First-principles data

Cs4CdNi3F12 (R-3m), Fe substituting for Ni (site 1 of 2), 1 in 6
functional: PBEsol+DMFT
maximum long-time d-shell magnetic moment in the paramagnetic phase: 3.902 Bohr magnetons
largest equal-time local magnetic moment of any d shell: 3.914 Bohr magnetons